Calculations on a shorted capacitor of tetragonal (P4mm) BaTiO3 (001) on SrO-ended SrRuO3(001) and under Al(001) (17 cation planes, TiO2-terminated, cubic perovskite SrRuO3 and fcc Al electrodes strained to the film, abrupt single-domain model, P down after spontaneous switching from P up) with LDA on r²SCAN+rVV10 geometries (remark: the same calculation in HSE06 missed its lab check; an electrode reconstructed; carriers spilled into the film in r2SCAN+rVV10, so barriers and fields reflect a pinned band edge, not the interface) yield an electron barrier (interface that the polarization points away from) of -0.32 eV, an electron barrier (interface that the polarization points toward) of 0.02 eV, a hole barrier (interface that the polarization points away from) of 2.10 eV and a hole barrier (interface that the polarization points toward) of 1.76 eV. With HSE06 band edges on the r²SCAN+rVV10 line-up, we obtain for a shorted capacitor of wurtzite Zn0.67Mg0.33O (0001) between B-ended ZrB2(0001) electrodes (8 cation planes thick, ordered alloy with zigzag chains of the rarer cation, AlB2-type ZrB2 strained to fit the film, abrupt single-domain model) (remark: this method missed its lab check; carriers spilled into the film in r2SCAN+rVV10, so barriers and fields reflect a pinned band edge, not the interface) an electron barrier (interface that the polarization points away from) of -0.83 eV, an electron barrier (interface that the polarization points toward) of 1.50 eV, a hole barrier (interface that the polarization points away from) of 4.24 eV and a hole barrier (interface that the polarization points toward) of 1.92 eV. Calculations on a shorted capacitor of wurtzite Al0.86B0.14N (0001) between Al(111) electrodes (8 cation planes thick, ordered alloy with zigzag chains of the rarer cation, fcc Al strained to fit the film, abrupt single-domain model) with TASK on r²SCAN+rVV10 geometries (remark: the same calculation in HSE06 missed its lab check; the electrode is strained by up to 5.2%; an electrode reconstructed) yield an electron barrier (interface that the polarization points away from) of 3.39 eV, an electron barrier (interface that the polarization points toward) of 3.46 eV, a hole barrier (interface that the polarization points away from) of 2.78 eV and a hole barrier (interface that the polarization points toward) of 2.70 eV. With PBEsol on r²SCAN+rVV10 geometries, we obtain for a shorted capacitor of polar (Pca21) HfO2 (111) between Ru(0001) electrodes (6 cation planes thick, hcp Ru strained to fit the film, abrupt single-domain model, polarization counted from cubic fluorite, with 1/2 O added for each outermost cation at its top interface, polarized toward the top interface) (remark: the same calculation in HSE06 missed its lab check) an electron barrier (interface that the polarization points away from) of 1.93 eV, an electron barrier (interface that the polarization points toward) of 2.44 eV, a hole barrier (interface that the polarization points away from) of 2.49 eV and a hole barrier (interface that the polarization points toward) of 1.99 eV. With HSE06 band edges on the r²SCAN+rVV10 line-up, we obtain for a shorted capacitor of tetragonal (P4mm) PbTiO3 (001) between Fe(001) electrodes (17 cation planes thick, ending in PbO, bcc Fe strained to fit the film, abrupt single-domain model) (remark: this method missed its lab check; carriers spilled into the film in r2SCAN+rVV10, so barriers and fields reflect a pinned band edge, not the interface; electrons in the film probably pin an interface's barrier) an electron barrier (interface that the polarization points away from) of 1.06 eV, an electron barrier (interface that the polarization points toward) of 0.43 eV, a hole barrier (interface that the polarization points away from) of 1.85 eV and a hole barrier (interface that the polarization points toward) of 2.48 eV. With TASK on r²SCAN+rVV10 geometries, we obtain for a shorted capacitor of polar (Pca21) ZrO2 (001) between W(110) electrodes (8 cation planes thick, bcc W strained to fit the film, abrupt single-domain model, polarization counted from cubic fluorite, with 1/2 O added for each outermost cation at its top interface, polarized away from the top interface) (remark: the same calculation in HSE06 missed its lab check) an electron barrier (interface that the polarization points away from) of 1.83 eV, an electron barrier (interface that the polarization points toward) of 2.25 eV, a hole barrier (interface that the polarization points away from) of 3.29 eV and a hole barrier (interface that the polarization points toward) of 2.87 eV. With PBEsol with a finer k-mesh on r²SCAN+rVV10 geometries, we obtain for a shorted capacitor of wurtzite AlN (0001) between Cr(001) electrodes (8 cation planes thick, bcc Cr strained to fit the film, abrupt single-domain model) (remark: the same calculation in HSE06 missed its lab check; sensitive to spin) an electron barrier (interface that the polarization points away from) of 1.93 eV, an electron barrier (interface that the polarization points toward) of 1.94 eV, a hole barrier (interface that the polarization points away from) of 2.30 eV and a hole barrier (interface that the polarization points toward) of 2.29 eV. Calculations on the short-circuited TaN(111)/Pca2_1-Hf0.5Zr0.5O2(001)/TaN(111) heterostructure with each electrode terminated by its Ta plane (thickness 8 cation planes, ordered alloy, NaCl-type TaN strained to the film, abrupt single-domain model, cubic fluorite as the polarization reference, top interface with 1/2 additional F per outermost cation, polarization down (away from the top)) with PBEsol on r²SCAN+rVV10 geometries (remark: the same calculation in HSE06 missed its lab check; an electrode reconstructed) yield an electron barrier (interface that the polarization points away from) of 1.12 eV, an electron barrier (interface that the polarization points toward) of 1.54 eV, a hole barrier (interface that the polarization points away from) of 2.93 eV and a hole barrier (interface that the polarization points toward) of 2.52 eV. With spin-polarized r²SCAN+rVV10 on geometries relaxed without spin, we obtain for a shorted capacitor of polar (Pca21) Hf0.5Zr0.5O2 (001) on Ti-ended TiN(111) and under Mo(110) (8 cation planes thick, ordered alloy, rock-salt TiN and bcc Mo strained to fit the film, abrupt single-domain model, polarization counted from cubic fluorite, polarized away from the top interface) (remark: the same calculation in HSE06 missed its lab check; the film became distorted at an interface) an electron barrier (interface that the polarization points away from) of 1.47 eV, an electron barrier (interface that the polarization points toward) of 0.38 eV, a hole barrier (interface that the polarization points away from) of 3.09 eV and a hole barrier (interface that the polarization points toward) of 4.18 eV. Calculations on a short-circuited Au(001)/KNbO3(001)/Au(001) capacitor with a tetragonal P4mm film (16 cation planes thick, ending in NbO2 below and KO above, fcc Au strained to fit the film, abrupt single-domain model, polarized toward the top interface) with TASK on r²SCAN+rVV10 geometries (remark: the same calculation in HSE06 missed its lab check; sensitive to the k-mesh; a band edge is near the Fermi level in r2SCAN+rVV10, so carriers may spill into the film) yield an electron barrier (interface that the polarization points away from) of 0.37 eV, an electron barrier (interface that the polarization points toward) of 1.67 eV, a hole barrier (interface that the polarization points away from) of 2.08 eV and a hole barrier (interface that the polarization points toward) of 0.78 eV. Calculations on the W/o-Hf0.5Zr0.5O2/W stack in short circuit ((001)-oriented Pca2_1 film, (110)-oriented metal) (8 cation planes thick, ordered alloy, bcc W strained to fit the film, single domain, polarization counted from cubic fluorite, with Ga in place of all the outermost cations and 1/2 O removed for each outermost cation at its top interface, polarized toward the top interface) with LDA on r²SCAN+rVV10 geometries (remark: the same calculation in HSE06 missed its lab check; an interface reacted) yield an electron barrier (interface that the polarization points away from) of 1.26 eV, an electron barrier (interface that the polarization points toward) of 1.58 eV, a hole barrier (interface that the polarization points away from) of 2.72 eV and a hole barrier (interface that the polarization points toward) of 2.40 eV. With PBEsol with a finer k-mesh on r²SCAN+rVV10 geometries, we obtain for a wurtzite Al0.67Sc0.33N(0001) capacitor with short-circuited Mo(110) electrodes (8 cation planes thick, ordered alloy with zigzag chains of the rarer cation, bcc Mo strained to fit the film, abrupt single-domain model, with Al in place of the metal of the electrode's first plane at its top interface, polarized toward the top interface) (remark: the same calculation in HSE06 missed its lab check; an electrode reconstructed) an electron barrier (interface that the polarization points away from) of 0.81 eV, an electron barrier (interface that the polarization points toward) of 1.09 eV, a hole barrier (interface that the polarization points away from) of 2.05 eV and a hole barrier (interface that the polarization points toward) of 1.77 eV.